DFT results

We ran WC on ScTaO4 in Cmmm, #65 and found that its calculated band gap is 2.66 eV. When Sn2S3 (Pnma) is measured, the band gap is 1.1 eV (single crystal, 300 K, indirect, XPS and IPES). We ran PBEsol0 on ottemannite (Sn2S3) and found that its calculated band gap is 1.97 eV.